First-principles data

| Compound | Space group | Case | Method | Remark | Result |
|---|---|---|---|---|---|
| PtNi7Si8 | Cm, #8 | uniaxial strain ∥ [010]: +3%, transverse dimensions constant | GFN1-xTB (tight binding) | doubtful: it relaxed to a cell whose proportions differ from the given one's by over 8% | strain energy per atom 4.562 meV/atom; σ_uniaxial (tensile > 0) 2.803 GPa |
| wurtzite SiGe | P63mc | -1.2% uniaxial strain along [11-20] | PBEsol | - | cell volume per atom 21.3 Å³/atom |
| GaNbC2 | P63mc | +1.5% biaxial strain in the (11-20) plane | LAK | - | hole effective mass (harmonic mean over directions) 0.749 m0 |
| NiPtAl5 | R3m | - | AM05 | - | DOS within ~0.2 eV of EF 0.397 states/eV per atom |
| CoIrPt2CuAl5 | Pm, #6 | - | PBEsol | - | ⟨d⟩ from the Pt site to its 8 NNs 2.628 angstrom |
| Hf2W3N5 | I4/mmm | - | MACE-MPA-0 (machine-learned potential) | - | lowest optical-branch frequency at the BZ center (negative for an imaginary mode) -98.46 cm⁻¹ |
| Mn2Fe2Co | Cm, #8 | +1.2% equibiaxial strain in (001) | MEAM (force field) | - | cell volume per atom 11.9 Å³/atom |
| Hf2Zr3CN4 | R-3m, #166 | - | PBEsol | - | DOS within ~0.2 eV of EF 0.317 states/eV per atom |